Computed values

| compound | space group | system | method | ionization potential [eV] |
|---|---|---|---|---|
| HfS | I41md | (110) surface, 17.9 Å film | HISS | 2.9 |